Calculated properties

| compound | symmetry | method | remark | E_form [eV per atom] |
|---|---|---|---|---|
| ZrPd2Zn | No. 194 | r2SCAN+rVV10 | - | -0.68 |
| LaLuCu2O4 | No. 164 | mBEEF | - | -2.53 |
| ScSb2SeS3Br | No. 8 | r²SCAN | - | -0.98 |
| Ca2MgNAs | No. 123 | vdW-DF | - | -1.19 |
| AgCu2Ga | P-6m2 | optB88-vdW | doubtful: it includes the strain energy of another functional's geometry | 0.09 |
| Li2YO6I | No. 148 | r²SCAN | - | -1.94 |
| RbLiHgSe2 | No. 119 | r²SCAN | - | -1.03 |
| Na3LiZr2Se6 | No. 12 | r²SCAN | - | -1.54 |